DFT results

When B11 TiAu (P4/nmm) is calculated with SOGGA, the density of states within about 0.4 eV of the Fermi level is 0.573 states/eV per atom.
When a Si dopant on a Nb site in cubic perovskite NbBaO3 (Pm-3m) (1 out of 7) is calculated with DFT (r2SCAN), the density of states within about 0.4 eV of the Fermi level is 0.242 states/eV per atom.